SnZn2SeSCl4 (Pmm2)
functional: an independent-particle absorption spectrum (r2SCAN+rVV10, shifted to HSE06's gap)
theoretical height of the onset of absorption above the band gap: 0.58 eV
birefringence at 589 nm: 0.030
refractive index at 589 nm: 2.13

Ga4Ge3SiSe4 (P-3m1)
functional: an independent-particle absorption spectrum (r2SCAN+D4, shifted to HSE06's gap)
theoretical height of the onset of absorption above the band gap: 0.15 eV
birefringence at 589 nm: 0.033
refractive index at 589 nm: 3.22

Zn3Ge2Te5 (Cm)
functional: an independent-particle absorption spectrum (r2SCAN, shifted to HSE06's gap)
theoretical height of the onset of absorption above the band gap: 0.02 eV
birefringence at 589 nm: 0.733
refractive index at 589 nm: 3.95

TaDyN2Se (P3m1)
functional: an independent-particle absorption spectrum (r2SCAN, shifted to G0W0's gap)
remark: 4f levels left out
theoretical height of the onset of absorption above the band gap: 0.96 eV
birefringence at 589 nm: 0.134
refractive index at 589 nm: 3.26

Ga5As5H5I2BrCl2 (Pmn21)
functional: an independent-particle absorption spectrum (r2SCAN, shifted to HSE06's gap)
theoretical height of the onset of absorption above the band gap: 0.29 eV
birefringence at 589 nm: 0.323
refractive index at 589 nm: 2.48

ScMg2AsSe2 (P3m1)
functional: an independent-particle absorption spectrum (r2SCAN, shifted to G0W0's gap)
theoretical height of the onset of absorption above the band gap: 0.93 eV
birefringence at 589 nm: 0.270
refractive index at 589 nm: 3.08

MgP4Te (P21)
functional: an independent-particle absorption spectrum (r2SCAN+rVV10, shifted to HSE06's gap)
theoretical height of the onset of absorption above the band gap: 0.00 eV
birefringence at 589 nm: 0.218
refractive index at 589 nm: 3.07

ReRb3O5 (P-1), gap: HSE06, wavelength: 589, thickness: 500
functional: an independent-particle absorption spectrum (r2SCAN, shifted to HSE06's gap)
theoretical height of the onset of absorption above the band gap: 0.01 eV
refractive index at 589 nm: 1.79
birefringence at 589 nm: 0.094

Ti4Cu12SiO16 (I23)
functional: an independent-particle absorption spectrum (r2SCAN, shifted to HSE06's gap)
theoretical height of the onset of absorption above the band gap: 0.27 eV
birefringence at 589 nm: 0.000
refractive index at 589 nm: 1.92

Mo3Ti4Zn3O20 (P2/c), gap: own, wavelength: 589, thickness: 500
functional: r²SCAN
theoretical height of the onset of absorption above the band gap: 0.10 eV
theoretical Kane energy of the transition across the least direct gap: 0.17 eV
refractive index at 589 nm: 2.53
birefringence at 589 nm: 0.232

cesium auride (Fm-3m)
functional: an independent-particle absorption spectrum (r2SCAN, shifted to HSE06's gap)
theoretical height of the onset of absorption above the band gap: 0.00 eV
birefringence at 589 nm: 0.000
refractive index at 589 nm: 2.31

Cu2SrO3 (Cmmm)
functional: r2SCAN+U
theoretical height of the onset of absorption above the band gap: 0.44 eV
birefringence at 589 nm: 4.021
refractive index at 589 nm: 4.11

GaInO3 II, gap: HSE06, wavelength: 589, thickness: 500
functional: an independent-particle absorption spectrum (r2SCAN, shifted to HSE06's gap)
theoretical height of the onset of absorption above the band gap: 0.26 eV
refractive index at 589 nm: 1.98
birefringence at 589 nm: 0.013

Zn2SnS2Cl4 (P-4m2)
functional: an independent-particle absorption spectrum (r2SCAN+rVV10, shifted to HSE06's gap)
theoretical height of the onset of absorption above the band gap: 0.26 eV
birefringence at 589 nm: 0.007
refractive index at 589 nm: 2.06

Ni7O8 (Fm-3m), gap: G0W0, wavelength: 589, thickness: 500
functional: an independent-particle absorption spectrum (r2SCAN, shifted to G0W0's gap)
theoretical height of the onset of absorption above the band gap: 0.01 eV
refractive index at 589 nm: 3.16
birefringence at 589 nm: 0.005

perovskite SrHfS3 (Pnma), gap: G0W0, wavelength: 248, thickness: 500
functional: an independent-particle absorption spectrum (r2SCAN+rVV10, shifted to G0W0's gap)
theoretical height of the onset of absorption above the band gap: 0.05 eV
refractive index at 248 nm: 2.24
birefringence at 248 nm: 0.204

Lu2HgS4 (Fd-3m), gap: HSE06, wavelength: 589, thickness: 500
functional: an independent-particle absorption spectrum (r2SCAN, shifted to HSE06's gap)
theoretical height of the onset of absorption above the band gap: 0.03 eV
refractive index at 589 nm: 2.64
birefringence at 589 nm: 0.000

Ti7LaO12 (P1), gap: own, wavelength: 589, thickness: 30
functional: r2SCAN+U
theoretical height of the onset of absorption above the band gap: 0.12 eV
theoretical Kane energy of the transition across the least direct gap: 0.06 eV
refractive index at 589 nm: 1.99
birefringence at 589 nm: 0.103

Au3Pt9Zr9Y3Sb16 (R3m)
functional: an independent-particle absorption spectrum (r2SCAN, shifted to HSE06's gap)
theoretical height of the onset of absorption above the band gap: 0.33 eV
birefringence at 589 nm: 0.458
refractive index at 589 nm: 4.27

Sc2CdO4 (Pnma)
functional: an independent-particle absorption spectrum (r2SCAN, shifted to HSE06's gap)
theoretical height of the onset of absorption above the band gap: 0.16 eV
birefringence at 589 nm: 0.113
refractive index at 589 nm: 2.12

Zr5YBaCs11As12 (P1)
functional: an independent-particle absorption spectrum (r2SCAN, shifted to HSE06's gap)
theoretical height of the onset of absorption above the band gap: 0.09 eV

Ga2Ge2TeSe (R3m)
functional: an independent-particle absorption spectrum (r2SCAN+D4, shifted to HSE06's gap)
theoretical height of the onset of absorption above the band gap: 0.10 eV
birefringence at 589 nm: 0.376
refractive index at 589 nm: 3.74

titanium dioxide (Pbcn)
functional: an independent-particle absorption spectrum (r2SCAN, shifted to HSE06's gap)
theoretical height of the onset of absorption above the band gap: 0.17 eV
birefringence at 589 nm: 0.108
refractive index at 589 nm: 2.54
expt.: TiO2 (phase not stated): refractive index = 2.853 (single crystal, at 435.8 nm, 298 K); TiO2 (rutile, P42/mnm): size of the birefringence = 0.28 (at 589 nm)

delafossite ScAgO2, gap: G0W0, wavelength: 193, thickness: 500
functional: an independent-particle absorption spectrum (r2SCAN, shifted to G0W0's gap)
theoretical height of the onset of absorption above the band gap: 0.61 eV
refractive index at 193 nm: 1.92
birefringence at 193 nm: 0.013